Relaxed structures from a DFT study of these cases:
- an N vacancy with added H and F near the interface of Si3N4 on the polar faces of GaN
- an N vacancy near the interface of Si3N4 on the polar faces of GaN

They can include metastable forms and reference structures, such as a clean host or a free molecule. Learned potentials proposed many of the starting structures, and made any amorphous part.

A periodic cell (FGa75H22N145Si50, net moment 1 μB), relaxed in r2SCAN:
293
Lattice="11.4786 0 0 -0.4415 11.4701 0 -0.2932 -0.2245 23.9293" pbc="T T T"
H 7.248 10.297 0.024
N 10.161 1.232 0.446
N 0.03 6.629 0.548
N 9.181 4.405 0.689
N 1.689 0.432 0.84
N 6.995 1.965 0.796
N 3.838 2.715 0.846
N 0.761 3.567 0.841
N 6.132 4.981 0.77
N 2.171 8.856 0.828
N 10.542 9.635 0.78
N 4.303 11.092 0.788
N 3.059 5.775 0.862
N 8.305 7.355 0.929
N 5.266 8.078 0.894
N 7.42 10.403 1.012
Ga 8.739 2.499 1.254
Ga 10.136 7.841 1.348
Ga 9.236 10.971 1.314
Ga 6.532 0.273 1.447
Ga 0.406 1.678 1.358
Ga 5.694 3.171 1.409
Ga 10.949 4.875 1.422
Ga 4.752 6.261 1.416
Ga 1.786 7.029 1.362
Ga 0.846 10.181 1.384
Ga 3.374 0.901 1.459
Ga 2.584 4.087 1.468
Ga 7.846 5.561 1.464
Ga 3.919 9.338 1.493
Ga 7 8.613 1.558
N 0.364 1.737 3.335
N 8.803 2.501 3.27
N 10.973 4.829 3.341
N 1.701 7.087 3.348
N 10.113 7.844 3.309
N 9.228 10.934 3.292
N 6.54 0.194 3.399
N 3.482 0.944 3.407
N 5.662 3.257 3.369
N 2.577 4 3.41
N 7.882 5.546 3.383
N 4.821 6.313 3.384
N 3.916 9.361 3.411
N 0.823 10.119 3.358
N 7.008 8.609 3.462
Ga 1.69 0.446 3.986
Ga 10.099 1.231 3.988
Ga 7.019 1.991 3.96
Ga 3.91 2.731 4.027
Ga 0.81 3.505 3.996
Ga 9.218 4.263 3.983
Ga 6.108 5.026 4.02
Ga 3.031 5.805 3.985
Ga -0.043 6.6 4.011
Ga 8.359 7.332 4.015
Ga 2.129 8.857 4.021
Ga 10.539 9.645 3.972
Ga 7.464 10.425 4.002
Ga 5.235 8.079 4.055
Ga 4.353 11.153 4.057
N 7.018 1.979 5.931
N 9.23 4.266 5.935
N 3.033 5.801 5.949
N 10.542 9.643 5.931
N 1.703 0.45 5.957
N 10.106 1.211 5.95
N 3.918 2.736 5.977
N 0.822 3.501 5.952
N 6.126 5.026 5.961
N -0.051 6.578 5.955
N 8.355 7.339 5.956
N 5.235 8.088 5.987
N 2.142 8.867 5.97
N 7.466 10.409 5.952
N 4.357 11.152 6.001
Ga 6.575 0.199 6.604
Ga 3.46 0.959 6.621
Ga 0.392 1.72 6.617
Ga 8.777 2.478 6.579
Ga 5.689 3.237 6.593
Ga 2.593 4.015 6.594
Ga 10.999 4.787 6.584
Ga 7.897 5.546 6.559
Ga 4.797 6.294 6.601
Ga 1.723 7.079 6.599
Ga 10.12 7.872 6.591
Ga 7.011 8.622 6.568
Ga 3.906 9.364 6.613
Ga 0.823 10.145 6.617
Ga 9.225 10.9 6.61
N 8.78 2.473 8.528
N 5.691 3.229 8.547
N 2.602 4.006 8.548
N 11.025 4.791 8.536
N 7.903 5.555 8.497
N 4.805 6.279 8.548
N 1.729 7.079 8.545
N 10.133 7.898 8.536
N 7.001 8.624 8.505
N 6.568 0.181 8.568
N 3.466 0.96 8.577
N 0.405 1.71 8.588
N 3.907 9.348 8.552
N 0.84 10.142 8.585
N 9.225 10.888 8.569
Ga 9.239 4.277 9.09
Ga 8.349 7.365 9.086
Ga 5.25 8.075 9.149
Ga 10.105 1.201 9.196
Ga 7.014 1.966 9.189
Ga 3.921 2.742 9.216
Ga 0.859 3.495 9.219
Ga 6.148 5.012 9.157
Ga 3.03 5.786 9.195
Ga -0.045 6.605 9.155
Ga 2.152 8.852 9.223
Ga 7.458 10.375 9.21
Ga 4.337 11.132 9.177
Ga 1.728 0.433 9.281
Ga 10.57 9.669 9.277
N 9.261 4.296 11.005
N 8.361 7.397 10.983
N 10.087 1.197 11.135
N 6.184 4.988 11.121
N 3.023 5.776 11.136
N -0.055 6.648 11.103
N 5.255 8.036 11.08
N 4.298 11.086 11.114
N 7.018 1.947 11.16
N 3.93 2.751 11.173
N 0.862 3.496 11.203
N 2.166 8.822 11.183
N 7.442 10.355 11.185
N 1.749 0.418 11.27
N 10.598 9.728 11.285
Ga 11.015 4.843 11.611
Ga 7.962 5.62 11.591
Ga 6.501 0.136 11.723
Ga 8.81 2.533 11.675
Ga 4.815 6.244 11.711
Ga 3.95 9.275 11.749
Ga 0.369 1.692 11.844
Ga 5.703 3.217 11.778
Ga 1.719 7.041 11.819
Ga 10.061 7.91 11.763
Ga 7.019 8.54 11.766
Ga 3.52 0.96 11.857
Ga 2.617 4.028 11.916
Ga 9.148 10.945 11.892
Ga 0.94 10.09 11.997
H 0.237 1.536 13.385
N 8.56 5.88 13.367
F 9.374 8.622 13.355
H 3.823 1.132 13.454
N 9.008 2.938 13.519
N 6.092 -0.025 13.55
N 11.007 5.087 13.565
N 4.898 6.074 13.616
N 6.816 8.121 13.603
N 2.902 4.196 13.808
N 1.581 7.047 13.766
N 4.011 8.714 13.763
N 9.014 0.007 13.943
N 5.561 3.138 13.861
H 0.199 4.412 13.945
Si 9.335 4.547 14
N 1.493 9.773 13.971
H 6.521 3.387 14.127
H 4.277 9.641 14.131
Si 5.343 7.582 14.24
Si -0.02 6.712 14.272
Si 4.499 4.609 14.36
Si 7.879 7.029 14.413
H 0.461 2.588 14.523
Si 2.393 8.36 14.513
H 9.299 10.96 14.49
Si 5.557 1.318 14.553
Si 6.952 11.202 14.628
Si 8.828 1.722 14.698
N 7.233 1.407 15.248
N 0.559 3.315 15.237
H 7.055 6.071 15.186
Si 2.167 3.858 15.303
Si 0.858 10.588 15.262
N 1.515 0.79 15.508
N 9.236 4.359 15.675
N 10.64 10.657 15.691
N 8.489 7.937 15.827
N 4.641 0.442 15.907
N 10.054 1.833 15.934
N 3.375 2.715 15.87
N 5.627 7.729 15.942
N 6.582 10.206 15.938
N -0.374 6.77 16.001
N 4.682 4.824 16.09
Si 10.591 3.447 16.192
N 2.778 8.062 16.209
Si -0.12 0.817 16.288
Si 3.011 1.154 16.294
H 9.065 5.149 16.282
N 1.936 5.233 16.407
Si 7.03 8.628 16.444
Si 9.802 7.597 16.866
N 1.257 10.038 16.911
Si 5.253 10.871 16.935
Si 4.531 3.337 16.999
Si 4.342 7.958 16.962
H 6.41 2.054 17.067
Si 3.435 5.392 17.21
Si 0.488 5.732 17.173
Si -0.393 10.213 17.31
N 11.036 4.207 17.628
Si 2.477 9.191 17.629
N 4.213 9.608 17.581
N 5.689 2.356 17.73
H 6.798 6.057 17.821
N 2.58 1.343 17.941
N 10.293 8.914 17.94
N -0.161 0.331 18.015
N 9.389 6.442 18.063
N 4.042 6.693 18.123
N 6.848 0.127 18.185
N 3.485 3.999 18.21
N 7.072 8.78 18.158
H 2.024 0.61 18.355
N 0.597 6.74 18.595
H 8.721 2.134 18.669
Si 7.918 6 18.775
Si 2.659 2.727 18.947
Si 7.364 10.365 18.891
N 9.617 2.205 19.147
Si 10.037 3.884 19.069
Si 5.911 1.276 19.166
N 8.336 4.435 19.328
Si 10.348 0.688 19.433
Si 10.549 6.51 19.362
N 2.083 8.849 19.355
N 8.972 10.67 19.511
Si 10.102 9.292 19.647
Si 6.492 8.128 19.722
Si 4.261 6.276 19.842
N 4.974 -0.059 19.969
N 1.28 3.025 19.969
Si 1.589 7.265 19.956
N 3.796 2.302 20.138
N 10.909 4.979 20.082
N 5.414 4.904 20.178
N 7.491 6.861 20.237
N 2.549 5.858 20.288
N 9.89 7.764 20.315
N 4.886 7.924 20.283
N 6.631 9.755 20.325
N 6.391 2.482 20.376
Si 7.1 4.052 20.438
N 2.133 0.317 20.521
Si 1.108 4.652 20.619
N -0.044 9.887 20.613
Si 1.703 10.063 20.604
Si 3.766 0.74 20.808
Si 4.885 3.368 20.766
Si 4.773 9.739 20.813
N 10.98 0.935 21.145
Si 1.121 1.597 21.063
H -0.407 10.702 21.125
Si 8.685 7.368 21.469
H 0.149 8.233 21.533
N 0.692 7.37 21.575
N 3.13 9.877 21.689
Si 7.253 10.092 21.924
N 8.357 0.283 22.155
N 7.357 4.309 22.177
N 0.761 4.829 22.327
N 8.198 8.741 22.321
N 4.511 3.638 22.425
N 9.538 6.028 22.369
N 5.524 10.145 22.414
H 7.557 0.82 22.513
N 4.071 0.939 22.484
Si 9.797 1.258 22.507
N 1.669 2.303 22.544
N 10.114 3.034 22.526
H 5.487 6.123 22.574
Si -0.172 6.238 22.656
Si 8.963 4.397 22.841
Si 0.374 3.352 23.05
Si 5.782 4.725 22.95
Si 4.046 10.827 22.968
Si 3.423 2.406 23.055
H 1.937 8.63 23.736
H 10.18 9.394 23.688
H 7.959 7.28 23.847
H 5.011 7.908 23.804

A periodic cell (FGa75H22N145Si50, charge +1), relaxed in r2SCAN:
293
Lattice="11.4786 0 0 -0.4415 11.4701 0 -0.2932 -0.2245 23.9293" pbc="T T T"
H 7.25 10.308 0.027
N 10.162 1.234 0.449
N 0.033 6.633 0.552
N 9.186 4.408 0.692
N 1.689 0.436 0.847
N 6.996 1.971 0.801
N 3.841 2.717 0.846
N 0.763 3.57 0.844
N 6.135 4.985 0.769
N 2.17 8.861 0.836
N 10.542 9.639 0.789
N 4.307 11.094 0.787
N 3.059 5.78 0.87
N 8.308 7.361 0.933
N 5.268 8.083 0.898
N 7.421 10.408 1.017
Ga 8.74 2.504 1.254
Ga 9.236 10.977 1.321
Ga 6.533 0.279 1.45
Ga 0.406 1.682 1.362
Ga 5.695 3.176 1.411
Ga 10.952 4.879 1.425
Ga 4.755 6.266 1.415
Ga 1.787 7.034 1.368
Ga 10.137 7.845 1.353
Ga 0.845 10.187 1.389
Ga 3.376 0.905 1.459
Ga 2.586 4.09 1.468
Ga 7.849 5.566 1.463
Ga 3.92 9.342 1.495
Ga 7.002 8.619 1.562
N 0.36 1.748 3.341
N 8.801 2.512 3.274
N 10.972 4.84 3.347
N 10.111 7.854 3.319
N 9.225 10.945 3.303
N 6.538 0.205 3.405
N 3.479 0.955 3.409
N 5.659 3.267 3.372
N 2.575 4.008 3.413
N 7.88 5.557 3.386
N 4.819 6.323 3.388
N 1.697 7.096 3.356
N 3.913 9.371 3.416
N 0.819 10.13 3.367
N 7.007 8.619 3.469
Ga 1.687 0.458 3.985
Ga 10.096 1.245 3.991
Ga 7.017 2.004 3.959
Ga 3.907 2.741 4.027
Ga 0.807 3.516 3.998
Ga 9.216 4.274 3.983
Ga 6.106 5.036 4.019
Ga 3.029 5.813 3.981
Ga -0.047 6.61 4.018
Ga 8.356 7.343 4.019
Ga 2.126 8.868 4.02
Ga 10.535 9.655 3.978
Ga 7.46 10.436 4.004
Ga 5.232 8.089 4.056
Ga 4.349 11.165 4.055
N 7.014 1.998 5.935
N 9.223 4.285 5.94
N 10.534 9.658 5.946
N 1.695 0.468 5.962
N 10.099 1.234 5.959
N 3.911 2.751 5.981
N 0.815 3.518 5.959
N 6.122 5.041 5.964
N 3.028 5.814 5.951
N -0.059 6.593 5.972
N 8.35 7.355 5.968
N 5.229 8.104 5.993
N 2.136 8.883 5.973
N 7.458 10.426 5.96
N 4.349 11.169 6.002
Ga 6.564 0.221 6.596
Ga 3.453 0.975 6.619
Ga 0.386 1.738 6.62
Ga 8.769 2.502 6.584
Ga 5.681 3.253 6.592
Ga 2.585 4.03 6.594
Ga 10.989 4.797 6.588
Ga 7.89 5.56 6.558
Ga 4.791 6.306 6.594
Ga 1.722 7.094 6.592
Ga 10.112 7.888 6.6
Ga 7.004 8.639 6.566
Ga 3.899 9.382 6.607
Ga 0.82 10.163 6.612
Ga 9.218 10.925 6.603
N 8.768 2.513 8.543
N 7.89 5.576 8.503
N 4.799 6.294 8.546
N 1.73 7.097 8.545
N 6.991 8.646 8.516
N 6.554 0.21 8.564
N 3.454 0.979 8.58
N 0.396 1.733 8.6
N 5.679 3.25 8.551
N 2.589 4.024 8.555
N 11.008 4.803 8.552
N 10.12 7.917 8.573
N 3.894 9.371 8.551
N 0.834 10.164 8.591
N 9.216 10.928 8.572
Ga 9.219 4.312 9.12
Ga -0.032 6.606 9.132
Ga 8.321 7.372 9.083
Ga 5.227 8.091 9.128
Ga 10.092 1.246 9.197
Ga 7.003 1.991 9.19
Ga 3.91 2.76 9.213
Ga 0.85 3.516 9.23
Ga 6.138 5.028 9.158
Ga 3.028 5.8 9.192
Ga 2.143 8.87 9.221
Ga 10.562 9.718 9.245
Ga 7.444 10.412 9.185
Ga 4.326 11.154 9.173
Ga 1.72 0.457 9.285
N 8.332 7.415 11.015
N 10.067 1.262 11.143
N 9.226 4.364 11.053
N 6.173 5.004 11.125
N 3.022 5.792 11.138
N -0.04 6.656 11.096
N 5.225 8.048 11.065
N 4.283 11.104 11.114
N 7.009 1.976 11.164
N 3.914 2.766 11.172
N 0.847 3.528 11.227
N 2.151 8.838 11.187
N 7.428 10.405 11.16
N 1.73 0.436 11.281
N 10.572 9.769 11.313
Ga 10.091 7.941 11.518
Ga 10.995 4.862 11.641
Ga 6.48 0.173 11.722
Ga 8.782 2.591 11.707
Ga 7.909 5.651 11.678
Ga 4.808 6.252 11.711
Ga 6.954 8.613 11.693
Ga 3.934 9.297 11.75
Ga 5.683 3.23 11.779
Ga 1.734 7.055 11.831
Ga 3.506 0.979 11.861
Ga 0.359 1.72 11.856
Ga 2.616 4.047 11.925
Ga 9.114 11.025 11.872
Ga 0.945 10.111 12.014
H 0.198 1.544 13.393
F 9.178 8.682 13.367
N 6.089 -0.006 13.549
H 3.809 1.139 13.458
N 8.919 3.036 13.56
N 10.916 5.151 13.59
N 8.335 5.972 13.56
N 4.993 6.071 13.614
N 6.784 8.284 13.576
H 10.72 7.658 13.687
N 2.936 4.22 13.806
N 1.653 7.002 13.777
N 4.03 8.709 13.764
N 9.005 0.052 13.925
N 5.567 3.136 13.857
H 0.047 4.412 13.984
N 1.494 9.744 13.971
H 6.537 3.366 14.101
Si 9.235 4.648 14.087
Si 8.201 7.561 14.136
H 4.297 9.638 14.13
Si 5.38 7.591 14.228
Si 0.081 6.668 14.335
Si 4.534 4.615 14.362
H 0.459 2.607 14.501
Si 2.422 8.339 14.512
H 9.307 11.034 14.473
Si 5.542 1.323 14.562
Si 6.945 11.213 14.628
Si 8.8 1.769 14.709
N 0.556 3.356 15.191
N 7.221 1.407 15.269
Si 2.181 3.864 15.289
Si 0.871 10.578 15.26
N 1.509 0.786 15.499
N 9.231 4.381 15.746
N 10.647 10.635 15.68
N 8.497 7.915 15.803
N 4.638 0.428 15.908
N 10.066 1.843 15.909
N 3.376 2.705 15.858
N 5.686 7.647 15.927
N 6.589 10.186 15.924
N -0.337 6.752 16.026
N 4.705 4.808 16.089
Si 10.606 3.453 16.192
N 2.808 8.04 16.202
Si -0.128 0.801 16.277
Si 3.006 1.147 16.293
N 1.954 5.228 16.406
H 9.095 5.153 16.387
Si 7.032 8.607 16.446
Si 9.83 7.577 16.874
Si 4.378 7.922 16.945
N 1.279 10.021 16.902
Si 5.265 10.861 16.932
Si 4.538 3.319 16.995
H 6.42 2.042 17.068
Si 3.455 5.377 17.211
Si 0.516 5.71 17.201
Si -0.374 10.2 17.307
N 11.068 4.187 17.636
Si 2.505 9.168 17.621
N 4.249 9.575 17.557
N 5.694 2.338 17.727
H 6.812 6.033 17.825
N 2.573 1.339 17.936
N 10.304 8.901 17.929
N -0.161 0.318 18
N 9.396 6.43 18.059
N 4.069 6.676 18.117
N 6.857 0.111 18.178
N 3.493 3.984 18.203
N 7.096 8.757 18.151
H 2.027 0.603 18.357
N 0.61 6.731 18.605
H 8.723 2.127 18.686
Si 7.927 5.983 18.784
Si 2.667 2.717 18.948
Si 7.375 10.352 18.887
N 9.631 2.191 19.139
Si 10.054 3.867 19.077
Si 5.916 1.264 19.165
N 8.354 4.421 19.334
N 2.105 8.84 19.347
Si 10.358 0.675 19.432
Si 10.561 6.498 19.369
N 8.984 10.656 19.503
Si 10.111 9.28 19.643
Si 6.503 8.114 19.726
Si 4.278 6.262 19.844
N 4.979 -0.075 19.96
N 1.294 3.019 19.974
Si 1.606 7.26 19.965
N 3.815 2.288 20.125
N 10.922 4.969 20.085
N 5.429 4.89 20.173
N 7.503 6.849 20.239
N 2.566 5.85 20.287
N 9.897 7.755 20.31
N 4.896 7.913 20.279
N 6.642 9.743 20.319
N 6.405 2.467 20.375
Si 7.114 4.035 20.443
N 2.141 0.311 20.517
Si 1.123 4.645 20.626
N -0.03 9.88 20.592
Si 1.717 10.056 20.595
Si 3.776 0.729 20.806
Si 4.898 3.355 20.765
Si 4.781 9.728 20.812
N 10.989 0.925 21.143
Si 1.129 1.589 21.067
H -0.395 10.692 21.11
Si 8.696 7.359 21.473
H 0.16 8.229 21.531
N 0.703 7.366 21.575
N 3.139 9.871 21.684
Si 7.262 10.085 21.922
N 8.365 0.276 22.149
N 7.365 4.301 22.178
N 0.771 4.826 22.332
N 8.207 8.735 22.319
N 4.518 3.631 22.42
N 9.548 6.022 22.369
N 5.532 10.139 22.41
H 7.562 0.817 22.494
N 4.079 0.934 22.481
Si 9.802 1.253 22.508
N 1.675 2.296 22.547
N 10.121 3.029 22.525
H 5.493 6.118 22.566
Si -0.163 6.236 22.661
Si 8.97 4.392 22.844
Si 5.787 4.721 22.949
Si 4.055 10.823 22.968
Si 3.429 2.402 23.055
Si 0.38 3.348 23.053
H 1.934 8.635 23.743
H 10.179 9.399 23.697
H 5.015 7.915 23.808
H 7.962 7.29 23.851

A periodic cell (FGa75H22N145Si50, charge +1), relaxed in r2SCAN:
293
Lattice="11.4786 0 0 -0.4415 11.4701 0 -0.2932 -0.2245 23.9293" pbc="T T T"
H 7.251 10.293 0.026
N 10.159 1.232 0.447
N 0.028 6.63 0.55
N 9.18 4.406 0.691
N 1.687 0.431 0.844
N 6.993 1.965 0.8
N 3.837 2.715 0.847
N 0.759 3.567 0.843
N 6.131 4.982 0.772
N 2.168 8.856 0.833
N 10.54 9.635 0.785
N 4.302 11.092 0.787
N 3.057 5.776 0.868
N 8.304 7.355 0.933
N 5.266 8.079 0.898
N 7.419 10.402 1.015
Ga 8.737 2.499 1.253
Ga 9.234 10.971 1.317
Ga 6.53 0.272 1.446
Ga 0.404 1.678 1.358
Ga 5.692 3.171 1.41
Ga 10.948 4.875 1.423
Ga 4.751 6.262 1.416
Ga 1.784 7.029 1.364
Ga 10.134 7.841 1.351
Ga 0.843 10.181 1.385
Ga 3.373 0.901 1.459
Ga 2.582 4.086 1.468
Ga 7.845 5.561 1.465
Ga 3.918 9.338 1.494
Ga 6.999 8.613 1.563
N 0.36 1.736 3.338
N 8.801 2.5 3.273
N 10.971 4.83 3.344
N 10.11 7.844 3.316
N 9.225 10.933 3.299
N 6.538 0.193 3.402
N 3.479 0.944 3.409
N 5.66 3.257 3.372
N 2.575 3.999 3.41
N 7.88 5.547 3.387
N 4.82 6.313 3.388
N 1.698 7.087 3.354
N 3.914 9.361 3.414
N 0.819 10.119 3.363
N 7.007 8.609 3.469
Ga 1.687 0.446 3.983
Ga 10.097 1.231 3.987
Ga 7.016 1.991 3.956
Ga 3.907 2.73 4.025
Ga 0.809 3.504 3.992
Ga 9.215 4.263 3.98
Ga 6.106 5.026 4.019
Ga 3.03 5.803 3.979
Ga -0.046 6.6 4.012
Ga 8.356 7.332 4.018
Ga 2.127 8.859 4.019
Ga 10.536 9.644 3.974
Ga 7.46 10.425 4.003
Ga 5.232 8.079 4.056
Ga 4.35 11.153 4.056
N 7.015 1.978 5.932
N 9.225 4.266 5.937
N 3.033 5.798 5.948
N 10.537 9.641 5.942
N 1.699 0.448 5.96
N 10.102 1.211 5.956
N 3.915 2.735 5.978
N 0.821 3.499 5.95
N 6.124 5.025 5.965
N -0.054 6.578 5.965
N 8.352 7.339 5.967
N 5.232 8.089 5.993
N 2.139 8.87 5.973
N 7.461 10.409 5.959
N 4.354 11.152 6.004
Ga 6.57 0.201 6.601
Ga 3.456 0.959 6.616
Ga 0.389 1.72 6.612
Ga 8.772 2.479 6.574
Ga 5.684 3.235 6.588
Ga 2.59 4.014 6.588
Ga 10.996 4.779 6.573
Ga 7.893 5.544 6.557
Ga 4.794 6.293 6.595
Ga 1.727 7.079 6.585
Ga 10.116 7.871 6.593
Ga 7.006 8.623 6.567
Ga 3.904 9.365 6.611
Ga 0.819 10.145 6.614
Ga 9.219 10.902 6.607
N 8.774 2.476 8.53
N 5.686 3.228 8.547
N 2.598 4.005 8.549
N 11.022 4.778 8.53
N 7.898 5.555 8.505
N 4.805 6.28 8.548
N 1.739 7.08 8.535
N 6.998 8.622 8.516
N 6.564 0.181 8.572
N 3.459 0.958 8.577
N 0.402 1.708 8.589
N 10.129 7.893 8.563
N 3.902 9.35 8.556
N 0.828 10.14 8.599
N 9.216 10.891 8.58
Ga 9.236 4.277 9.087
Ga -0.023 6.581 9.111
Ga 8.334 7.357 9.08
Ga 5.241 8.074 9.144
Ga 10.101 1.21 9.186
Ga 7.009 1.967 9.186
Ga 3.916 2.74 9.211
Ga 0.859 3.49 9.216
Ga 6.139 5.008 9.151
Ga 3.033 5.783 9.187
Ga 2.147 8.851 9.218
Ga 7.446 10.377 9.21
Ga 4.331 11.136 9.172
Ga 1.725 0.435 9.28
Ga 10.558 9.682 9.262
N 9.258 4.306 11.008
N 8.36 7.392 11.012
N 10.085 1.207 11.127
N 6.174 4.987 11.118
N 3.025 5.775 11.134
N -0.021 6.62 11.064
N 5.252 8.037 11.084
N 4.29 11.091 11.112
N 7.017 1.951 11.163
N 3.923 2.748 11.171
N 0.86 3.493 11.212
N 2.153 8.824 11.183
N 7.429 10.353 11.197
N 1.735 0.409 11.27
N 10.556 9.713 11.374
Ga 10.109 7.871 11.545
Ga 11.016 4.832 11.604
Ga 7.942 5.601 11.604
Ga 6.486 0.145 11.724
Ga 8.806 2.541 11.671
Ga 4.812 6.243 11.71
Ga 3.942 9.285 11.735
Ga 0.367 1.689 11.85
Ga 5.693 3.215 11.777
Ga 1.735 7.04 11.812
Ga 7 8.538 11.771
Ga 3.508 0.96 11.86
Ga 2.62 4.026 11.916
Ga 9.117 10.991 11.888
Ga 0.946 10.096 12.023
H 0.231 1.512 13.388
N 8.461 5.823 13.4
H 3.799 1.13 13.451
N 9.049 2.931 13.514
N 6.092 -0.011 13.554
N 10.975 5.162 13.566
N 4.902 6.101 13.619
F 10.447 7.784 13.632
N 6.859 8.096 13.619
N 4.013 8.741 13.75
N 2.908 4.219 13.802
N 1.554 7.084 13.758
N 9.022 -0.004 13.941
N 5.562 3.151 13.861
H 0.158 4.472 13.961
Si 9.319 4.539 14.01
N 1.503 9.79 13.973
H 6.523 3.399 14.124
H 4.269 9.674 14.115
Si 5.336 7.62 14.229
Si 0.025 6.69 14.332
Si 4.502 4.629 14.361
H 0.455 2.605 14.493
Si 7.781 6.908 14.493
Si 2.398 8.377 14.514
H 9.311 10.973 14.509
Si 5.563 1.334 14.562
Si 6.953 11.218 14.629
Si 8.845 1.726 14.699
N 7.248 1.422 15.241
N 0.55 3.349 15.191
Si 2.167 3.866 15.291
H 6.995 5.972 15.308
Si 0.866 10.6 15.267
N 1.512 0.802 15.513
N 9.241 4.35 15.682
N 10.644 10.652 15.683
N 8.485 7.912 15.8
N 4.647 0.454 15.906
N 10.069 1.832 15.932
N 3.372 2.725 15.862
N 5.63 7.751 15.928
N 6.592 10.22 15.935
N -0.373 6.774 16.005
N 4.681 4.834 16.087
Si 10.604 3.446 16.189
N 2.784 8.066 16.199
Si -0.117 0.811 16.297
Si 3.012 1.165 16.296
H 9.059 5.124 16.307
N 1.932 5.243 16.395
Si 7.037 8.644 16.438
Si 9.789 7.591 16.872
N 1.258 10.033 16.906
Si 5.256 10.881 16.939
Si 4.528 3.346 16.998
Si 4.346 7.963 16.959
H 6.417 2.074 17.077
Si 3.43 5.401 17.207
Si 0.491 5.728 17.185
Si -0.393 10.205 17.308
N 11.047 4.204 17.624
Si 2.481 9.194 17.632
N 4.215 9.614 17.572
N 5.685 2.366 17.73
H 6.799 6.054 17.819
N 2.578 1.351 17.938
N 10.28 8.911 17.93
N -0.16 0.321 18.013
N 9.388 6.431 18.059
N 4.042 6.7 18.117
N 7.078 8.785 18.15
N 6.846 0.134 18.183
N 3.475 4.006 18.203
H 2.032 0.613 18.357
N 0.595 6.745 18.591
H 8.715 2.134 18.686
Si 7.915 5.994 18.778
Si 2.66 2.732 18.948
Si 7.362 10.371 18.89
N 9.624 2.202 19.137
Si 10.04 3.881 19.071
Si 5.903 1.282 19.169
N 8.339 4.431 19.329
Si 10.35 0.685 19.436
Si 10.549 6.508 19.364
N 2.084 8.851 19.351
N 8.972 10.67 19.506
Si 10.096 9.291 19.646
Si 6.493 8.13 19.72
Si 4.263 6.277 19.841
N 4.971 -0.06 19.965
N 1.284 3.027 19.971
Si 1.589 7.268 19.959
N 3.806 2.3 20.126
N 10.913 4.978 20.078
N 5.414 4.904 20.173
N 7.491 6.861 20.233
N 2.55 5.86 20.283
N 9.886 7.763 20.309
N 4.886 7.926 20.276
N 6.63 9.756 20.321
N 6.393 2.482 20.378
Si 7.102 4.049 20.443
N 2.132 0.319 20.517
Si 1.111 4.652 20.623
N -0.045 9.888 20.601
Si 1.703 10.065 20.602
Si 3.766 0.74 20.807
Si 4.886 3.369 20.768
Si 4.772 9.739 20.812
N 10.98 0.934 21.144
Si 1.12 1.597 21.065
H -0.409 10.701 21.116
Si 8.684 7.367 21.47
H 0.146 8.234 21.529
N 0.689 7.371 21.57
N 3.128 9.878 21.685
Si 7.251 10.093 21.923
N 8.355 0.284 22.151
N 7.356 4.311 22.178
N 0.761 4.83 22.328
N 8.196 8.742 22.318
N 4.509 3.639 22.424
N 9.538 6.028 22.367
N 5.522 10.146 22.411
H 7.554 0.824 22.502
N 4.07 0.94 22.482
Si 9.794 1.258 22.509
N 1.668 2.303 22.545
N 10.113 3.034 22.525
H 5.483 6.123 22.574
Si -0.173 6.239 22.658
Si 8.962 4.397 22.843
Si 5.78 4.726 22.953
Si 4.045 10.828 22.968
Si 3.422 2.406 23.056
Si 0.372 3.352 23.051
H 1.934 8.63 23.74
H 10.177 9.394 23.693
H 5.012 7.909 23.808
H 7.957 7.281 23.851
